Simulation summary

compound & symmetry & case & theory & remark & result \\
\hline
ferroelectric LiNbO3 & R3c & interstitial Au & G₀W₀@r2SCAN + r2SCAN relaxation energies & a lower state may be missing; spin-orbit coupling matters here, and is left out; less sure for a partly filled d or f shell; an unsure finite-size correction; the host's gap is unsure; the guest may have taken a host atom's site; not converged with the cell's size; not checked against measurements & transition level above valence band (+5/+3) 1.78 eV \\
beta-Ga$_{2}$O$_{3}$ & - & H–Li complex (H$_{i}$–Li$_{Ga}$), 4-fold O-coordinated Ga site, mean distance 1.84 Å, total magnetic moment 2 μB for q = +1 and 1 μB for q = 0 & r2SCAN & this method missed its lab check & transition level above valence band (+1/0) 0.33 eV; transition level below conduction band (+1/0) 2.69 eV \\
rutile MgF2 & P42/mnm & interstitial Au & DD-RSH-CAM & a lower state may be missing; spin-orbit coupling matters here, and is left out; less sure for a partly filled d or f shell; the carriers may be the host's own; a charge may not be stable; the host's gap may be too wide; the guest may have taken a host atom's site; this method missed its lab check & transition level above valence band (+3/+2) 4.06 eV; transition level below conduction band (+3/+2) 10.16 eV \\
ζ-Nb$_{2}$O$_{5}$ & - & Li-on-Nb substitution (LiNb) & DD-RSH-CAM & - & transition level above valence band (+1/-1) 2.09 eV; transition level below conduction band (+1/-1) 2.73 eV \\
monoclinic HfO$_{2}$ & P2$_{1}$/c, #14 & vacancy–C complex (VO–CO), O sites: CN = 3 to Hf, d$_{avg}$ = 2.08 Å, and CN = 3 to Hf, d$_{avg}$ = 2.08 Å, M = 1 μB (q = +3), 0 μB (q = +2), metastable at q = +2 & DD-r2SCAN & it has rearranged away from the named sites; one charge is never the lowest (negative U) & transition level above valence band (+3/+2) 3.42 eV; transition level below conduction band (+3/+2) 3.16 eV \\
an extra Co atom in amorphous Ge2As3Se5 & - & mean over cells' lowest sites & DD-PBE0 on r2SCAN geometries & not checked against measurements; a learned potential made the glass; the guest binds to a flaw of the glass in some cells & transition level above valence band (+2/+1) 0.29 eV; transition level above valence band (+1/0) 0.96 eV; transition level above valence band (0/-1) 1.11 eV \\
HfZrO4 & Pc & Y on Zr's site next to interstitial H, net spin 0 μB at charge 0 and 1 μB at charge -1 & DD-r2SCAN & one charge is never the lowest (negative U); the host itself traps this carrier about as well & transition level above valence band (0/-1) 5.83 eV; transition level below conduction band (0/-1) 0.50 eV \\
BN & F$\bar{4}$3m, #216 & Mg-on-B substitution (MgB), lowest-energy configuration for each charge state & HSE06 & not checked against measurements & transition level above valence band (0/-1) 0.59 eV; pressure coefficient of the transition level's height above the valence band (0/-1) 1 meV/GPa; pressure coefficient of the transition level's depth below the conduction band (0/-1) 2 meV/GPa \\
beta-Si$_{3}$N$_{4}$ & - & C–Al complex (CSi–AlSi), net magnetization 1 μB (q = -2), 0 μB (q = -3) & HSE06 & the pair isn't bound at some charges & transition level above valence band (-2/-3) 4.66 eV; transition level below conduction band (-2/-3) 1.10 eV \\
baddeleyite (ZrO$_{2}$) & - & Mg-on-Zr substitution (MgZr), net magnetization 0 μB (q = 0), 1 μB (q = -1) & HISS & one charge is never the lowest (negative U); this method missed its lab check & transition level above valence band (0/-1) 2.20 eV; transition level below conduction band (0/-1) 3.94 eV \\
rhombohedral Bi$_{2}$Te$_{3}$ & R$\bar{3}$m, #166 & Hf-on-Bi substitution (HfBi) & r2SCAN+rVV10 with HSE06 band edges + a hydrogenic model with r2SCAN's band mass & spin-orbit coupling matters here, and is left out; less sure for a partly filled d or f shell; this method missed its lab check & transition level above valence band (+1/0) 0.84 eV; transition level below conduction band (+1/0) 0.00 eV \\
α-quartz SiO2 & P3221 & S on O's site next to interstitial H, net spin 1 μB at charge +2 and 0 μB at charge +1, in a metastable form at charge +1 & DD-r2SCAN & the same atoms are lower as another defect; the pair isn't bound at some charges & transition level above valence band (+2/+1) 1.90 eV; transition level below conduction band (+2/+1) 8.68 eV \\
silicon carbodiimide nitride & Aea2 & Er incorporated on the C sublattice & DD-RSH-CAM & a charge may not be stable; an unsure finite-size correction; the carriers may be the host's own; this method missed its lab check; 4f levels left out & transition level above valence band (-4/-5) 7.38 eV; transition level below conduction band (-4/-5) 0.08 eV \\
wurtzite GaN & P63mc & Fe on Ga's site next to Sn on Ga's site, net spin 5 μB at charge +1 and 4 μB at charge 0, in a metastable form at charge 0 & r2SCAN & this method missed its lab check & transition level above valence band (+1/0) 2.01 eV; transition level below conduction band (+1/0) 0.35 eV \\
cubic Y2O3 & Ia-3 & interstitial Ni & DD-RSH-CAM & a lower state may be missing; less sure for a partly filled d or f shell; the host's gap may be too wide; this method missed its lab check & transition level above valence band (+2/+1) 5.06 eV; transition level below conduction band (+2/+1) 2.02 eV \\
MgZn$_{3}$Se$_{4}$ & P$\bar{4}$3m, #215 & Hf-on-Zn substitution (HfZn), ordered phase of the alloy & r2SCAN with HSE06 band edges & spin-orbit coupling matters here, and is left out; less sure for a partly filled d or f shell; the host's gap may be too narrow & transition level above valence band (+2/+1) 1.86 eV; transition level below conduction band (+2/+1) 0.78 eV; transition level above valence band (+1/0) 2.55 eV; transition level below conduction band (+1/0) 0.09 eV \\
Si2N2O & Cmc21 & Co on Si's site, net spin 5 μB at charge 0 and 4 μB at charge -1 & HSE06 & - & transition level above valence band (0/-1) 1.29 eV; transition level below conduction band (0/-1) 5.30 eV \\
theta-Al$_{2}$O$_{3}$ & - & Hf–F complex (HfAl–FO), lowest-energy configuration for each charge state & r2SCAN & not checked against measurements & transition level above valence band (0/-1) 4.48 eV; pressure coefficient of the transition level's height above the valence band (0/-1) 12 meV/GPa; pressure coefficient of the transition level's depth below the conduction band (0/-1) 32 meV/GPa \\
free-standing single layer of 1T-SnS$_{2}$ with one adsorbed oxygen atom & - & - & dielectric-dependent range-separated hybrid r2SCAN & the defect holds the carrier little better than the perfect sheet does; the same atoms are lower as another defect; one charge is never the lowest in HSE06 (negative U); such values missed their lab check & transition level above valence band (+1/0) 0.06 eV \\
rhombohedral AlF$_{3}$ & - & interstitial Mn (Mn$_{i}$) & DD-RSH-CAM & a lower state may be missing; less sure for a partly filled d or f shell; the carriers may be the host's own; a charge may not be stable; the host's gap may be too wide; the guest may have taken a host atom's site; this method missed its lab check & transition level above valence band (+3/+2) 2.37 eV; transition level below conduction band (+3/+2) 13.16 eV \\
rutile TiO$_{2}$ & - & Cr-on-Ti substitution (CrTi), net magnetization 2 μB (q = 0), 3 μB (q = -1) & r2SCAN & depends on the cell's size; this method missed its lab check & transition level above valence band (0/-1) 0.69 eV; transition level below conduction band (0/-1) 1.52 eV \\
B1 PbSe & - & Sn-on-Se substitution (SnSe) & r2SCAN+rVV10 with HSE06 band edges & spin-orbit coupling matters here, and is left out; a charge may not be stable; this method missed its lab check & transition level above valence band (+4/0) 0.28 eV; transition level below conduction band (+4/0) 0.44 eV \\
4H-SiC & P6$_{3}$mc, #186 & vacancy–N complex (VSi–NC), at the h site of C and the k site of Si, spin moment 1 μB in charge state -2 and 0 μB in charge state -3 & HSE06 & - & transition level above valence band (-2/-3) 2.69 eV; transition level below conduction band (-2/-3) 0.45 eV \\
ZnSe & - & Pb-on-Zn substitution (PbZn), lowest-energy configuration for each charge state & HSE06 & not checked against measurements & transition level above valence band (+1/0) 0.89 eV; pressure coefficient of the transition level's height above the valence band (+1/0) 13 meV/GPa; pressure coefficient of the transition level's depth below the conduction band (+1/0) 59 meV/GPa \\